crystal	space group	theory	energy of mixing from In3GaAl3N7 and Y3GaAl3N7 in the Cm structure [meV/atom]
monoclinic Al3GaIn2YN7	Cm, no. 8	HSE	-2.750